Computed values

formula  symmetry  case  method  remark  result
gaseous SbCl3(py)⁺  -  doublet, cation of: trichloro(pyridine)antimony  ωB97X-D3(BJ)  -  largest chlorine–antimony–nitrogen bond angle 95 degrees
α-Al₂O₃  -  complex formed by a Zr atom occupying an Al lattice site and a Zn atom occupying an Al lattice site (Zr_Al–Zn_Al), charge -1, spin 1/2, about C1 symmetry, nucleus: Zr with 6 O at 1.96 to 2.23 Å, part of the defect and with the most spin  DD-PBE0 on HSE06 geometries  -  atomic spin population (Voronoi partitioning) 0.709 electrons
amorphous indium niobium oxide (In:Nb = 5:1 in atomic ratio) with interstitial hydrogen  -  charge state -1, H bonded to two In atoms (1.86 and 1.97 Å), closest O 2.48 Å away from H  r2SCAN  a learned potential made the glass; this method's wavenumbers just missed their lab check  highest H vibrational frequency in the harmonic approximation 1467 cm-1; net atomic charge of H from Bader analysis -0.45 e
(0001)-oriented hexagonal La₂O₃ with a hydroxylated surface carrying 10.0 OH sites per nm²  -  surface O atom (bonded to 3 La; 1.0 Å below the adsorbate-free surface's top heavy atom) beside the adsorbed product of the step O-H* + ZnEt2 → O-ZnEt* + C2H6, surface coverage 0.83 nm⁻²  HSE06 ΔSCF on r2SCAN+rVV10 geometries  its lab check passed, but had no case like this; one of several forms of this termination; the surface is metastable, as it has a lower form; the substrate's O line converged slowly; the product may have lower forms; a little less sure, as it converged slowly  XPS chemical shift of O 1s from the substrate component -0.17 eV
pristine monoclinic ZrO₂(-111)  -  surface O atom (bonded to 3 Zr, and to Si of the adsorbate; 0.7 Å below the adsorbate-free surface's top heavy atom) beside intact adsorbed SiH2(NEt2)2, surface coverage 0.75 nm⁻²  PBEsol ΔSCF on r2SCAN+rVV10 geometries  its lab check passed, but had no case like this  BE(O 1s) relative to E_vac of the surface prior to adsorption (single-line experimental calibration) 535.90 eV; XPS chemical shift of O 1s from the substrate component 0.56 eV
AlN  -  complex formed by a N monovacancy and an Y atom occupying an Al lattice site (V_N–Y_Al), charge 0, spin 1/2, about Cs symmetry, nucleus: N with 4 Al at 1.87 to 1.90 Å, 3.68 Å from the atom with the most spin, mean of 2 alike  r2SCAN on HSE06 geometries  the sign means little, as η is near 1  e²Qq/h (¹⁴N) -0.13 MHz
reaction Hf(MeCp)2* → Hf(cyclo[C(CH2)CHCHCHCH])(MeCp)* + H* on Hf/N-terminated HfN(100)  -  -  RPBE//rev-vdW-DF2  the barrier may be too low, as DFT didn't follow the whole path  activation energy from the adsorbed reactant 0.84 eV
ordered Hf₀.₅Zr₀.₅O₂  #7  complex formed by a Si atom occupying a Hf lattice site and a Sc atom occupying a Hf lattice site (Si_Hf–Sc_Hf), polar orthorhombic phase, Hf and Zr in alternate (001) planes, charge -1, atom: O with 2 Zr at 2.05 to 2.15 Å, 1 Sc at 2.06 Å and 1 Si at 2.66 Å, 2.1 Å from the defect  PBEsol ΔSCF on r2SCAN geometries  such values missed their lab check  O 1s XPS chemical shift vs. the equivalent site in the defect-free crystal -0.88 eV; O 1s XPS chemical shift vs. the mean of all oxygen sites in the defect-free crystal -0.66 eV
surface step Rh(acac)3* → Rh(CH₃C(O)CHC(CH₂)O)(acac)2* + H* on a slab of Rh(111) carrying 23.5 preadsorbed B atoms per nm²  -  1.57 nm² cell, acac: acetylacetonate  harmonic transition-state theory on r2SCAN+rVV10//rev-vdW-DF2  the same calculation in rev-vdW-DF2 missed its lab check on clean surfaces' barriers; the surface itself rearranges; the layer rearranges into a lower form than its reference; the layer has a lower arrangement that the search missed; the search may have missed a lower arrangement of the layer; the slab's lower magnetic state isn't used  lg(k_rev/s⁻¹) at 300 °C, site-normalised, unit coverages -20.5
SiClOCH(CH₃)₂* dissociation to SiOCH(CH₃)₂* + Cl* on the Ti₅Si₃(0001) surface exposing both Si and Ti  -  -  harmonic transition-state theory on RPBE//rev-vdW-DF2  the program warned about an electronic state; the barrier may be far too high, as the top wasn't joined to the reactant; no saddle, as the path falls straight to the products  log10(k1/s⁻¹), forward step, T = 200 °C 4.7; log10(k1/s⁻¹), forward step, T = 300 °C 6.2; log10(k1/s⁻¹), forward step, T = 400 °C 7.2; lg(k_rev/s⁻¹) at 300 °C, site-normalised, unit coverages 0.0
amorphous In-Zn-O with In:Zn = 1:1  -  O vacancy holding one H (charge -1; with two electrons trapped on metals)  r2SCAN  not checked against measurements; a learned potential made the glass; with the core hole its sign may differ; most sites may ionize in a larger cell; some sites aren't minima in HSE06; most sites are probably less stable than at charge +1  site-to-site 1σ variation in the initial-state O 1s CLS for 18 sites, each an average over O within 4 Å of the defect, relative to the same atoms without the defect 0.08 eV
reactant complex of the gas-phase oxidative addition Ir(hfac)(CO) + SiH2Cl2 → IrH(SiHCl2)(hfac)(CO)  -  singlet; hfac: hexafluoroacetylacetonate  ωB97X-D3(BJ)  -  length of the Si–H bond that is cleaved in the reaction 1.48 Å; Mayer bond order of the Si–H bond broken in the reaction 0.91; Ir-Si bond distance (bond that forms during the reaction) 2.52 Å; Mayer bond order (MBO) of the Ir–Si bond created during the reaction 0.61; Ir-H bond distance (bond that forms during the reaction) 2.84 Å; Mayer bond order (MBO) of the Ir–H bond created during the reaction 0.03
amorphous Ga-Zn oxide (Ga:Zn = 1:1)  -  Ga atom (bonded to 5 O; 2.83 Å from the defect) at interstitial H (charge -1; as a hydroxyl; nearest metals Ga at 2.4 Å, Zn at 2.5 Å, Zn at 2.5 Å, Ga at 2.8 Å and Ga at 3.0 Å)  r2SCAN  such values missed their lab check; a learned potential made the glass; metals trap two of the electrons  C_Q(⁷¹Ga) -15.0 MHz; asymmetry parameter of the nuclear quadrupole interaction 0.56
OH-terminated MgO(111) with a bridging OH density of 13.1 nm⁻²  -  Cl atom (no bond to the surface; accepting 3 H bonds from O; one of 2 alike) of reacted SiH2Cl2 (split into SiH2 (on O) and 2 × Cl (with no bond to the surface)), surface coverage 1.09 nm⁻²  r2SCAN ΔSCF on r2SCAN+rVV10 geometries  not checked against measurements; other products may be lower  Cl 2p3/2 core-level shift (CLS) from the line of Cl bound to Si in gas-phase SiH₂Cl₂ -6.32 eV; initial-state component of the Cl 2p3/2 binding energy shift with respect to Cl bound to Si in gaseous SiH₂Cl₂ -5.05 eV; final-state effect on the Cl 2p3/2 core-electron binding energy shift from Cl bonded to Si in gaseous SiH₂Cl₂ -1.27 eV
aqueous Si-O scission with F⁻ as the etching species (Si(OH)₃-OSi(OH)₂F cluster for SiO₂)  -  3 additional explicit H₂O, etchant at 1 mol L⁻¹, associative reaction path  PBE0-D3(BJ)/SMD//B3LYP-D4  this method missed its lab check  Gibbs free energy of association of the separated reactants into the reactant complex at 25 °C -14.0 kJ mol⁻¹; Gibbs free energy of the first transition state (Si-F bond formation) relative to the separated reactants at 25 °C 30.1 kJ mol⁻¹; Gibbs free energy change for forming the intermediate adduct from the separated reactants at 25 °C 6.9 kJ mol⁻¹; G_rel(TS2) at 25 °C (Si–O bond rupture, isolated reactants = 0) 41.4 kJ mol⁻¹; relative Gibbs energy of the post-reaction complex (25 °C, separated reactants as zero) 12.2 kJ mol⁻¹
clean W(110) surface  -  band of the bend of CH bonded to two C and W (mixed with the C-N stretch of NH bonded to C and two W; the 2nd highest in wavenumber of 7 such; 2 modes per cell) at the reacting site after the step aniline → NHPh* + H* (aniline dissociates at a bond to H), cell covering 1.1 square nanometres  rev-vdW-DF2  such values missed their lab check in r2SCAN+rVV10; the product may have lower forms  harmonic band position averaged over modes with intensities as weights 1089 cm-1
decomposition of surface-bound RhF₆ to surface-bound RhF₅ and F on Si-terminated MnP-type RhSi(011) (b < a < c) bearing a Rh precoverage of 20.2 per nm²  -  1.58 nm² of surface per periodic cell  harmonic transition-state theory on r2SCAN+rVV10//rev-vdW-DF2  the same calculation in rev-vdW-DF2 missed its lab check on clean surfaces' barriers; an adsorbed state may be short-lived; may be too fast, as any rise to the separated fragments isn't counted  log10(k1/s⁻¹), forward step, T = 200 °C 9.9; log10(k1/s⁻¹), forward step, T = 300 °C 10.4; log10(k1/s⁻¹), forward step, T = 400 °C 10.7
O dangling bond with a single Si back neighbor near the interface of an amorphous SiO₂ film on monolayer MoS₂  -  1.6 Å into the amorphous SiO2 from interface 1, total charge 0, reaction: O-H + H′2 → O-H′ + HH′  HISS + transition-state theory with a kT/h prefactor  one path at one site in one model; the same calculation in HSE06 missed its lab check  decadic logarithm of the forward rate constant in 1/s, corrected for zero-point energy, at 125 °C -16.5; decadic logarithm of the forward rate constant in 1/s, corrected for zero-point energy, at 400 °C -4.3; base-10 logarithm of the reverse rate constant (s⁻¹) including zero-point energy at 125 °C -16.4; base-10 logarithm of the reverse rate constant (s⁻¹) including zero-point energy at 400 °C -4.2
InSb (F-43m) with S on 6.25% of the Sb sites (9.0×10²⁰ cm⁻³)  -  periodic array of neutral dopants, at the undoped r2SCAN+rVV10 lattice, no spin-orbit coupling  TASK on r2SCAN geometries  not checked against measurements  ratio of free-electron concentration to dopant concentration 1
TaBr₅(ads) → TaBr₄(ads) + Br(ads) on Si-terminated TaSi₂(10-12) at an Br precoverage of 6.5 nm⁻²  -  1.53 nm² of surface per periodic cell  harmonic transition-state theory on RPBE//rev-vdW-DF2  only an estimate, as no saddle converged; may be too fast, as any rise to the separated fragments isn't counted  log10 of the reactive sticking coefficient at 300 °C, neglecting site blocking by the layer -22.9
a Si dangling bond (backed by two N and one O) with Sb in place of the Si near the interface of Si4O5N2 on Si(001)  -  4.1 Å into the amorphous Si4O5N2 from interface 1  HSE06  one site in one model  integrated spin density in charge state -1 1 Bohr magnetons; Sb–N bond length, the shortest bond of the Sb atom, in charge state -1 2.020 Å; IAO charge of the Sb atom, charge state -1 0.91 e; largest atomic Hirshfeld spin population, on Sb, charge state -1 0.71 Bohr magnetons
Sb_2 cluster on TiN(111) with F at 100% of the next-layer N sites  -  lowest-energy structure found, unreacted with the surface  PBEsol  the same calculation in r2SCAN+rVV10 missed its lab check; an idealized termination  Eb = (E_slab + n E_atom − E_cluster/slab)/n 1.77 eV
InP (F-43m) with Hf on 3.12% of the In sites (6.1×10²⁰ cm⁻³)  -  periodic array of neutral dopants, at the undoped r2SCAN+rVV10 lattice, no spin-orbit coupling  TASK on r2SCAN geometries  the same calculation in HSE06 missed its lab check  calculated change in Eg with doping (host-like valence edge to host-like conduction edge) 0.142 eV
an extra V atom in amorphous W2C  -  relaxed from the largest voids, mean over sites  r2SCAN  not checked against measurements; a learned potential made the glass; the glass settled further at some sites  E_sol (ref. bulk V) -0.49 eV
gaseous Mo(PhEt)2  -  name: bis(ethylbenzene)molybdenum  G0W0@ωB97X-D3(BJ)//ωB97X-D3(BJ)  not checked against measurements  IE of occupied level 7, numbered from the top with degenerate levels merged 11.5 eV; IE of occupied level 8, numbered from the top with degenerate levels merged 11.6 eV; IE of occupied level 9, numbered from the top with degenerate levels merged 11.9 eV; IE of occupied level 10, numbered from the top with degenerate levels merged 12.4 eV; IE of occupied level 11, numbered from the top with degenerate levels merged 12.9 eV; IE of occupied level 12, numbered from the top with degenerate levels merged 13.4 eV
amorphous In-Ga-O with In:Ga = 3:1  -  O atom (bonded to 4 In at 2.15 to 2.26 Å), quenched sample no. 5, free of defects  HSE06 on r2SCAN geometries  such values missed their lab check; a learned potential made the glass  ¹⁷O C_Q 1.87 MHz
Rh/Zn(0001) (single adatom)  -  -  transition-state theory on r2SCAN+rVV10  this method missed its lab check on barriers; the adatom is partly embedded, or the surface buckles under it; the prefactor is assumed, and may be tenfold off  k_hop per path along the easiest direction (T = 25 °C) 1.1e+06 s⁻¹; k_hop per path along the easiest direction (T = 100 °C) 3.2e+07 s⁻¹; k_hop per path along the easiest direction (T = 250 °C) 1.6e+09 s⁻¹; k_hop per path along the easiest direction (T = 400 °C) 1.4e+10 s⁻¹
rutile SnO2  P42/mnm  Ag migration by the interstitial mechanism, path: the lowest for long-range travel along one line, charge +2  r2SCAN  the supercell may bias an open shell's anisotropy; not checked against measurements  energy barrier to migration with the cell volume changed hydrostatically by -1.5% 0.367 eV; energy barrier to migration with the cell volume changed hydrostatically by +1.5% 0.387 eV; diffusion barrier at -2% equibiaxial strain in the (001) plane 0.383 eV; diffusion barrier at +2% equibiaxial strain in the (001) plane 0.367 eV; diffusion barrier for the most favourable orientation under uniaxial [100] loading, strain -1% 0.403 eV; diffusion barrier for the most favourable orientation under uniaxial [100] loading, strain +1% 0.402 eV
RuAl(110) with 1.0 Cl per nm² on its terrace  -  etch step *RuCl + *Cl → RuCl2(g) (the Ru is an adatom, and takes Cl from the terrace), simulation cell with a 1.00 nm² cross-section parallel to the surface  r2SCAN+rVV10  r2SCAN+rVV10's magnetism here may be an artefact  Ru-Cl separation at the saddle point (bond formed in the reaction) 3.12 Å; Ru-Cl interatomic distance at the saddle point, shorter of two bonds the reaction breaks 2.47 Å; r‡(Ru-Cl), longer of two cleaved bonds 2.62 Å; lower bound on ν‡, the imaginary frequency at the saddle point 86 cm-1
Ge–Si bond oxidation by aqueous H₂O₂/HCl in the GeH₂(SiH₃)-SiH₃ cluster model of SiGe  -  one-step oxidation mechanism, with 3 additional explicit waters, etchant as a preformed complex at 1 M  ωB97M-V/C-PCM//B3LYP-D4  this method missed its lab check; ωB97M-V's barriers for Ge and SiGe are far above those from measured etch rates  log₁₀(k_TST/s⁻¹) per bond (25 °C, [preassociated etchant] = 1 M) -11.6
CO-covered Ir(100)  -  1.19 nm² of surface per periodic cell  r2SCAN+rVV10//rev-vdW-DF2  the surface itself rearranges; a forced packing, past saturation  mean adsorption energy per adsorbate at 18.5 per nm² (negative values mean binding) -0.91 eV
Cr in place of Ga at the 180° domain wall on (21-30) in wurtzite GaN  -  an IDB* with a kink every 2½ cells, whose step moves those kinks, charge 0, one defect per 87 Å² of wall  HSE06 on r2SCAN+rVV10 geometries  not checked against measurements  defect binding energy at the domain wall, where positive values favor binding 0.290 eV; absolute value of the defect energy difference between the two domains 0.003 eV